Computed values

We ran PBEsol + Landauer transport on the Cl-doped Σ11(113)[11̄0] symmetric tilt grain boundary in bcc W (interstitial site, solute coverage 1.0 atoms/nm²) (remark: the same calculation in r2SCAN missed its lab check on pure metals' clean boundaries; may not be converged) and found that its ΔRA relative to the clean boundary is 0.12 fΩ m², its resistance-area product is 1.36 fΩ m², its electron reflection coefficient R (mean) is 56.2 % and its Landauer conductance per unit cross-sectional area is 0.4131 ×10¹⁵ S/m².